{"compound": "tetragonal CoZn8", "space_group": "#139", "method": "r²SCAN", "mean net atomic charge of Co from Bader analysis [e]": -0.15, "mean net atomic charge of Zn from Bader analysis [e]": 0.02}
{"compound": "SrPtGe2", "space_group": "Cmcm", "method": "r²SCAN", "mean net atomic charge of Sr from Bader analysis [e]": 1.41, "mean net atomic charge of Pt from Bader analysis [e]": -1.21, "mean net atomic charge of Ge from Bader analysis [e]": -0.10}